First-principles data

We ran B2GP-PLYP-D3(BJ)//ωB97X-D3(BJ) on the gas-phase dissociation B(vinyl) → B + C2H3 (remark: not checked against measurements) and found that its BDE at 0 K is 4.21 eV.
We ran PBE0-D3(BJ)//ωB97X-D3(BJ) on the dissociation of gaseous NiS into Ni and S atoms (remark: not checked against measurements) and found that its BDE at 0 K is 3.35 eV.
When cleavage of the SnH3–NH2 bond in gas-phase SnH3(NH2) is calculated with ωB97M-V//ωB97X-D3(BJ) (remark: not checked against measurements), the BDE at 0 K is 3.12 eV.
We ran PBE0-D3(BJ)//ωB97X-D3(BJ) on gas-phase TiOCl2 fragmenting into TiCl2 and atomic oxygen (remark: not checked against measurements) and found that its BDE at 0 K is 6.31 eV.
When the gas-phase dissociation TaCl3(OtBu) → TaCl3 + OtBu is calculated with r²SCAN-D4//ωB97X-D3(BJ) (remark: not checked against measurements; a ground state's spin is unsure), the BDE at 0 K is 4.64 eV.
We ran ωB97M-V//ωB97X-D3(BJ) on gas-phase SiFClBrI fragmenting into SiFClI and atomic bromine (remark: not checked against measurements) and found that its BDE at 0 K is 3.90 eV.
We ran B2GP-PLYP-D3(BJ)//ωB97X-D3(BJ) on the gas-phase dissociation HiPr-amd → CH3CHNC(CH3)NHCH(CH3)2 + CH3 (parent molecule: N,N'-diisopropylacetamidine) (remark: not checked against measurements) and found that its BDE at 0 K is 3.14 eV.
When the gas-phase dissociation ReO2Me → ReO2 + CH3 is calculated with r²SCAN-D4//ωB97X-D3(BJ) (remark: not checked against measurements), the BDE at 0 K is 3.28 eV.
When the gas-phase dissociation AlEtCl → AlCl + C2H5 is calculated with ωB97M-V//ωB97X-D3(BJ) (remark: not checked against measurements), the BDE at 0 K is 1.09 eV.
We ran ωB97M-V//ωB97X-D3(BJ) on the gas-phase dissociation BH2(tBu) → BH(tBu) + H (remark: not checked against measurements) and found that its BDE at 0 K is 4.50 eV.
When gas-phase ZrCl2I fragmenting into ZrCl2 and atomic iodine is calculated with CCSD(T)//ωB97X-D3(BJ) (remark: not checked against measurements), the BDE at 0 K is 3.77 eV.
When the gas-phase dissociation GaH2(OtBu) → GaH(OtBu) + H is calculated with ωB97M-V//ωB97X-D3(BJ) (remark: not checked against measurements), the BDE at 0 K is 3.33 eV.
When gas-phase TiF(OH)2 fragmenting into Ti(OH)2 and atomic fluorine is calculated with B2GP-PLYP-D3(BJ)//ωB97X-D3(BJ) (remark: not checked against measurements), the BDE at 0 K is 6.32 eV.
We ran r²SCAN-D4//ωB97X-D3(BJ) on the gas-phase dissociation SiMe3(NHtBu) → SiMe3 + NHtBu (remark: not checked against measurements) and found that its BDE at 0 K is 4.02 eV.
We ran r²SCAN-D4//ωB97X-D3(BJ) on cleavage of the MoO2Cl2–H2O bond in gas-phase MoO2Cl2(OH2) (remark: not checked against measurements) and found that its BDE at 0 K is 0.32 eV.
We ran ωB97M-V//ωB97X-D3(BJ) on the gas-phase dissociation SH(OMe) → SH + OCH3 (remark: not checked against measurements) and found that its BDE at 0 K is 2.53 eV.
We ran CCSD(T)//ωB97X-D3(BJ) on the dissociation of gaseous Ni(PH3) into Ni and PH3 (remark: not checked against measurements; some of this molecule's thresholds have a large triples correction) and found that its BDE at 0 K is 1.31 eV.
When gas-phase SiOClBr fragmenting into SiOBr and atomic chlorine is calculated with r²SCAN-D4//ωB97X-D3(BJ) (remark: not checked against measurements), the BDE at 0 K is 4.17 eV.
When gas-phase MoSF2 fragmenting into MoF2 and atomic sulfur is calculated with CCSD(T)//ωB97X-D3(BJ) (remark: not checked against measurements; some of this molecule's thresholds have a large triples correction), the BDE at 0 K is 4.70 eV.
We ran r²SCAN-D4//ωB97X-D3(BJ) on the gas-phase dissociation AsMe2 → AsMe + CH3 (remark: not checked against measurements) and found that its BDE at 0 K is 2.39 eV.
When the gas-phase dissociation W(NtBu)2 → W(NtBu) + NtBu is calculated with ωB97M-V//ωB97X-D3(BJ) (remark: not checked against measurements; spin-contaminated), the BDE at 0 K is 5.20 eV.
When the gas-phase dissociation GaMe2(NH2) → GaMe2 + NH2 is calculated with B2GP-PLYP-D3(BJ)//ωB97X-D3(BJ) (remark: not checked against measurements), the BDE at 0 K is 3.99 eV.
We ran PBE0-D3(BJ)//ωB97X-D3(BJ) on the gas-phase dissociation SnH(OH)3 → Sn(OH)3 + H (remark: not checked against measurements) and found that its BDE at 0 K is 2.89 eV.
When gas-phase ReCl4 fragmenting into ReCl3 and atomic chlorine is calculated with r²SCAN-D4//ωB97X-D3(BJ) (remark: not checked against measurements), the BDE at 0 K is 3.46 eV.